Simulation summary

Formula; Space group; System; Method; Remark; Result; measured
half-Heusler ScNiSb(1 1 0); -; 10.7-Å-thick slab; PBE0; -; electron affinity χ 3.31 eV; -
delta-TiH2; Fm-3m; -; r²SCAN+rVV10; doubtful: it includes the strain energy of another functional's geometry; enthalpy of formation -0.57 eV per atom; formation enthalpy = -144 kJ/mol (cubic, 298 K)
CoPdSi2; P21; (100) surface, 13.9 Å film; DFT (PBEsol); -; average DOS within approximately ±0.2 eV of the Fermi level 0.493 states/eV per atom; -
ScSbSe2Te; R3m; 2D sheet, thickness of 2 layers; PBE+D3(BJ); -; "average distance from each atom to its closest neighbor 2.764 Å; thickness d from the bottommost to the topmost atom 16.41 Å; average spacing between neighboring layers 9.620 Å"; -
FeNiCu(11-20); P3m1; 6.2-Å-thick slab; DFT (PBEsol); -; "average distance from each atom to its closest neighbor 2.395 Å; distance between the top and bottom atomic planes of the slab 4.908 Å; shortest interatomic distance 2.344 Å"; -
Hf2ZrNi3Al3; Amm2; -; DFT (PBE); -; average DOS within approximately ±0.4 eV of the Fermi level 0.490 states/eV per atom; -
MgZnO2; R3m; (11-20) surface, 4.8 Å film; r²SCAN+rVV10; -; surface energy γ 1.51 J/m2; -
AlIn2GaAsP3; Cm; -; PBEsol+D3(BJ); -; enthalpy of formation -0.26 eV per atom; -
Sc6InN7; C2/m; neutral antisite indium on the scandium sublattice (site 3 of 3), pure-element reservoirs, 28-atom supercell; DFT (LDA); doubtful: it includes the strain energy of another functional's geometry; formation energy 5.02 eV; -
face-centered cubic Ir; -; platinum at a substitutional site, on 1 of 27 sublattice sites; DFT (PBE); doubtful: it includes the strain energy of another functional's geometry; energy of substitution 0.30 eV; -
C3Si7; Imm2; -; PET-OMAD-S (machine-learned potential); -; "isotropic aggregate V_S 5.467 km/s; Debye temperature from elastic constants 757.7 K"; -
NaFeAs; -; (100)-oriented film, thickness: approx. 8 Å, indexing: ordered cell, substitution: Sn for outermost As; DFT (r2SCAN); -; "average DOS within approximately ±0.2 eV of the Fermi level 0.502 states/eV per atom; spin polarisation near the Fermi level -8.84 %; largest atomic spin magnetic moment 2.752 μ_B"; -